Computed values

1. solution-phase oxidation by ClO⁻ of the Ge–Si linkage in GeH(SiH3)2–SiH3 (a cluster mimicking SiGe, with water as solvent), 3 more waters included explicitly, 1 mol dm⁻³ etchant, oxidation proceeds stepwise: LC-ωPBE-D3(BJ)/SMD//B3LYP-D4 (remark: this method missed its lab check; the change with temperature is unreliable; only the oxidant's O transfer was searched, and its Cl transfer may be much faster; ωB97M-V's barriers for Ge and SiGe are far above those from measured etch rates) log10 of the Eyring rate constant per bond (s⁻¹) at 80 °C and 1 M etchant 0.8
2. aqueous cleavage of the Si-O bond of Si(OSiH3)2(O⁻)-OSiH3 (a cluster model of SiO2 in an alkali) by water, model with 3 extra explicit waters, reacting associatively in pure water: LC-ωPBE-D3(BJ)/SMD//B3LYP-D4 (remark: this method missed its lab check; the change with temperature is unreliable) decadic logarithm of the Eyring–Polanyi rate per bond in s⁻¹ at 80 °C in neat water 1.4, decadic logarithm of the Eyring–Polanyi rate per bond in s⁻¹ at 160 °C in neat water 3.2
3. the aqueous cleavage of the Si-O bond of Si(OH)2F-OH by OH⁻, 3 further explicit waters, etchant at 1 mol/L, associative path: DLPNO-CCSD(T)/CBS//B3LYP-D4 plus ωB97M-V/SMD solvation (remark: this method missed its lab check; the change with temperature is unreliable) log10 of the Eyring rate constant per bond (s⁻¹) at 80 °C and 1 M etchant 4.6
4. cleavage of the Si–N bond of the silicon nitride cluster model Si(NH2)2(OH)-NHSiH3 by H3PO4 in aqueous solution, with 4 extra explicit water molecules and 1 M etchant, via an associative route: PBE0-D3(BJ)/SMD//B3LYP-D4 (remark: this method missed its lab check; the change with temperature is unreliable; probably overstates the barrier, as another protonated group would leave first; ωB97M-V's Si-N barriers are far below those from measured etch rates) log10 of the Eyring rate constant per bond (s⁻¹) at 80 °C and 1 M etchant 7.5, log10 of the Eyring rate constant per bond (s⁻¹) at 160 °C and 1 M etchant 8.5
5. wet-chemical oxidation of the Ge-Ge bond in the germanium model cluster GeH(GeH3)(OH)-GeH3 by aqueous peracetic acid containing HF, 3 more explicit waters, c(etchant) = 1 mol/L, etchant preassembled, oxidation in multiple steps: LC-ωPBE-D3(BJ)/SMD//B3LYP-D4 (remark: this method missed its lab check; the change with temperature is unreliable; B3LYP-D4 and ωB97M-V disagree, so the saddle may be misplaced; ωB97M-V's barriers for Ge and SiGe are far above those from measured etch rates) log10 of the Eyring rate constant per bond (s⁻¹) at 80 °C and 1 M preassociated etchant -8.3
6. aqueous oxidation of the Si-P bond of Si(OH)3-PH2 (a cluster model of phosphorus-doped silicon) by H2O2, 3 more waters included explicitly, 1 mol dm⁻³ etchant, oxidation proceeds stepwise: ωB97M-V/C-PCM//B3LYP-D4 (remark: this method missed its lab check; the change with temperature is unreliable; a lower path may exist) log10 of the Eyring rate constant per bond (s⁻¹) at 80 °C and 1 M etchant -6.0
7. aqueous cleavage of the Si-N bond of Si(SiH3)3-NHSiH3 (a cluster model of silicon-rich nitride) by water, model with 3 extra explicit waters, reacting associatively in pure water: PBE0-D3(BJ)/SMD//B3LYP-D4 (remark: this method missed its lab check; the change with temperature is unreliable; ωB97M-V's Si-N barriers are far below those from measured etch rates) decadic logarithm of the Eyring–Polanyi rate per bond in s⁻¹ at 80 °C in neat water -2.6, decadic logarithm of the Eyring–Polanyi rate per bond in s⁻¹ at 160 °C in neat water -1.4
8. acid hydrolysis of the Hf–O bond in the HfO2 cluster model Hf(OH)3-OHf(OH)3 by aqueous H3O⁺, 2 additional explicit water molecules, 1 M etchant, hydrolysis: LC-ωPBE-D3(BJ)/SMD//B3LYP-D4 (remark: this method missed its lab check; the change with temperature is unreliable; the metal has fewer neighbors than in many solids, so may react far more easily than its film; the metal may hold too few waters; ωB97M-V's barriers on metals are below measured ones; forms with a further bridge, which can be much lower, were left out) log10 of the Eyring rate constant per bond (s⁻¹) at 80 °C and 1 M etchant 4.7, log10 of the Eyring rate constant per bond (s⁻¹) at 160 °C and 1 M etchant 6.2